| formula | space group | case | theory | remark | result |
|---|---|---|---|---|---|
| gas-phase protolysis NiCp2 + HI → NiCpI + CpH | - | - | ωB97X-D3(BJ) | - | ΔS_rxn at 298 K and 1 bar 36.1 J/(mol K); ZPE contribution to the enthalpy of reaction 12.5 kJ mol⁻¹ |
| β-Si3N4(0001) with 6.0 NH2 and 6.0 NH per nm² | - | reaction N-H* + N-SiH2(NEt2)* → (N)2SiH2* + HNEt2 (later ligand exchange; following N-H* + SiH2(NEt2)2 → N-SiH2(NEt2)* + HNEt2; the grafted Si is bonded to one NH of the surface), 1.50 nm² cell | r²SCAN+rVV10 | - | r(Si-N), bond formed, in the product geometry 1.76 Å; r(H-N), bond formed, in the product geometry 1.01 Å |
| (001)Si/SiO2 structure (model no. 2) | - | Si atom (bonded to 3 Si at 2.31 to 2.33 Å; 0.9 Å from the defect's centre; 2.6 Å into the Si from the interface) at a regular Si-Si bond with added H (charge 0; spin moment 1 μB; 1.8 Å into the Si from the interface) in a stack | HSE06 | one small model of the interface; atoms move off their sites; the passivant doesn't stay bonded at the defect; the named bond stays whole, and another breaks | IAO atomic charge of silicon in the electronic ground state -0.11 e |
| amorphous InGa3Zn2O8 capped with amorphous HfO2 | - | Zn atom (bonded to 5 O at 1.96 to 2.20 Å; 2.7 Å into the amorphous InGa3Zn2O8 from the interface) in a stack | HSE06 ΔSCF | atoms' shifts narrowly missed their lab check; one small model of the interface | core-level shift (CLS) of Zn 2p from its mean binding energy at interior sites of the amorphous InGa3Zn2O8 -0.14 eV |
| otherwise clean Ge(001)-2×1 | - | reaction BH2* → BH* + H* (decomposition of an adsorbed fragment; the group's H moves to a surface Ge atom that is three or more bonds from its site, and its B atom bonds to a surface Ge atom that is two bonds from its site) at the two atoms of one dimer (Ge-BH2 and Ge-H), 2.56 nm² cell | RPBE//r²SCAN+rVV10 | not checked against measurements; the surface rearranged as it relaxed | reaction energy for forming the product at the most favorable site found 0.21 eV |
| amorphous form of InGaZnO4 | - | O atom (bonded to 1 In, 2 Ga and 1 Zn; 3.55 Å from the defect) at interstitial H (charge -1; as a hydroxyl; nearest metals Zn at 2.3 Å, Ga at 2.3 Å, In at 2.6 Å, Ga at 2.7 Å and Ga at 3.2 Å) | LAK on r²SCAN geometries | such values missed their lab check; a learned potential made the glass; it may ionize in a larger cell; metals trap two of the electrons, and in HSE06 such forms are almost never as stable as charge +1; includes a lasting rearrangement of the glass; the sign means little, as η is near 1 | ¹⁷O quadrupolar coupling constant C_Q 3.14 MHz |
| amorphous In-Ga-Zn-O (In:Ga:Zn = 2:2:1) | - | Zn atom (bonded to 4 O; 3.74 Å from the defect) at interstitial H (charge -1; as H on metal; nearest metals Zn at 1.6 Å, In at 1.9 Å, In at 3.0 Å, Zn at 3.3 Å and Zn at 3.3 Å) | r2SCAN | such values missed their lab check; a learned potential made the glass; usually not the lowest form at this charge; includes a lasting rearrangement of the glass; the sign means little, as η is near 1 | electric quadrupole interaction constant C_Q(⁶⁷Zn) -19.9 MHz; η (EFG) 0.92 |
| clean (110) surface of molybdenum in comparison with amorphous SiO2 bearing 4.1 OH per square nanometer | - | initial uptake of RuO4 with no inhibitor, gas-phase precursor at a pressure of 10 Pa | transition-state theory on r²SCAN+rVV10 (no better than guessing on published processes) | this method missed its lab check on sticking probabilities; first steps on ideal surfaces, not a film's selectivity; one patch of a glass that a learned potential made; the limits are for a further step that takes 1 s or no time; the slab has a lower form; this approach missed its lab check on selectivity; uptake on Mo(110) may be too high | lower limit of log10 of the uptake-rate ratio Mo(110)/SiO2 at 150 °C 11.3; lower limit of log10 of the uptake-rate ratio Mo(110)/SiO2 at 250 °C 10.0; lower limit of log10 of the uptake-rate ratio Mo(110)/SiO2 at 350 °C 9.1; log10(uptake rate on Mo(110) / uptake rate on SiO2) at 150 °C, upper limit 23.4; log10(uptake rate on Mo(110) / uptake rate on SiO2) at 250 °C, upper limit 22.0; log10(uptake rate on Mo(110) / uptake rate on SiO2) at 350 °C, upper limit 21.1 |
| amorphous In-Ga-Zn oxide (In:Ga:Zn = 3:1:1) | - | In atom (neighbours O at 2.11, 2.13, 2.16 and 2.18 Å; H at 1.96 Å; nearest metal Ga at 3.40 Å; 1.96 Å from the defect) at an O vacancy holding one H (charge 0; as H on metal; the missing O was bonded to 3 In; nearest metals In at 2.0 Å, In at 2.1 Å, In at 2.1 Å, Ga at 3.5 Å and In at 3.8 Å) | HSE06 on r²SCAN geometries | not checked against measurements; a learned potential made the glass; it may ionize in a larger cell; this method's Ga and In couplings were 30 to 70% too small in two measured radicals; the isotropic part lacks core polarization; this form is never the stable one in HSE06 | A_iso(¹¹⁵In) 131 MHz; weakest principal hyperfine coupling to the indium-115 nucleus 117 MHz; ¹¹⁵In A-tensor principal value (middle by absolute value) 118 MHz; principal ¹¹⁵In hyperfine coupling constant of greatest magnitude 158 MHz |
| polar orthorhombic (Pca21) Hf0.5Zr0.5O2 with Sn on 6.25% of the cation sites | - | (001) film at 0% biaxial strain, one quasi-random Hf15Zr15Sn2O64 cell, single domain, axis 1 the long one and 3 along the polarization as counted from fluorite | r2SCAN | not checked against measurements | second-order elastic constant C44 90 GPa; second-order elastic constant C55 79 GPa; second-order elastic constant C66 124 GPa |
| amorphous Al2SiO5 | - | one triplet O2 molecule, at one cell's bottleneck, in a ring of 4 Al, 2 Si and 6 O atoms, centred 1.46 Å from the nearest atom of the undisturbed glass, closest contact O to O 2.38 Å | r²SCAN+rVV10 | a learned potential made the glass; the search can miss sites where the gas takes an electron or reacts | length of the diffusive jump over the energy barrier 3.7 Å; greatest start-to-end displacement of an atom of the glass matrix in the activated hop 0.6 Å; saddle-point energy of that single hop relative to its higher-energy endpoint (lower-precision settings) 0.54 eV; migration energy E_m for that individual jump from its deeper side, computed with coarser settings 2.17 eV |
| the gas-phase dissociative ionization e⁻ + SnMe3(NCO) → SnMe3⁺ + NCO + 2 e⁻ | - | - | ωB97M-V//ωB97X-D3(BJ) | not checked against measurements | thermodynamic threshold energy at 0 K 10.49 eV |
| TiAl | No. 123 | freestanding 0.23-nm-thick (111)-oriented thin film, 1 monolayer, T = 300 K, current in the [11-2] direction, Miller indices based on the 4-atom cell | PBEsol on rescaled r²SCAN geometries | not checked against measurements | width-normalized ballistic conductance at ΔE_F = -0.2 eV 2.77 G₀/nm; width-normalized ballistic conductance at ΔE_F = -0.1 eV 2.34 G₀/nm; width-normalized ballistic conductance at ΔE_F = +0.1 eV 2.83 G₀/nm; width-normalized ballistic conductance at ΔE_F = +0.2 eV 3.13 G₀/nm |
| a shorted capacitor of wurtzite Al0.67Sc0.33N (0001) between Zr-ended ZrN(111) electrodes | - | 8 cation planes thick, ordered alloy with zigzag chains of the rarer cation, rock-salt ZrN strained to fit the film, abrupt single-domain model, at the interface that the polarization points toward | r²SCAN+rVV10 | not checked against measurements | areal density of N(film)–Zr(electrode) contacts 10.9 per nm²; shortest distance from a film nitrogen atom to an electrode zirconium atom 2.79 Å; mean contact distance d(N_film–Zr_electrode) 2.83 Å; areal density of Al(film)–Zr(electrode) contacts 21.7 per nm²; shortest distance from a film aluminum atom to an electrode zirconium atom 2.94 Å; mean contact distance d(Al_film–Zr_electrode) 2.95 Å |
| isolated slab with 8 metal-atom layers built from bulk P42/nmc Hf0.5Zr0.5O2 in the (100) orientation | - | indexing cell: 3.6 × 3.6 × 5.2 Å, cation order: alternating Hf/Zr planes, H2O coverage: 2 per 37 Å² cell on each face | r²SCAN+rVV10 | not checked against measurements; sensitive to the arrangement of H | vacuum-level difference ΔE_vac between the two sides (absolute value) 0.00 eV |
| single W adatom on Co-substituted Mo(110) (Co in 1/4 of the top layer) | - | - | transition-state theory on RPBE with PBEsol's prefactor | not checked against measurements; the added element's arrangement is assumed | site-to-site jump frequency per path along the easiest direction at 25 °C 9.6e-08 s⁻¹; site-to-site jump frequency per path along the easiest direction at 100 °C 0.00076 s⁻¹; site-to-site jump frequency per path along the easiest direction at 250 °C 21 s⁻¹; site-to-site jump frequency per path along the easiest direction at 400 °C 6200 s⁻¹ |